Computed values

Compound; Space group; Functional; Theoretical band gap [eV]
CoCu2; P-62m; HSE; 0.00
tetragonal NiTi3; P4/mmm; HSE; 0.00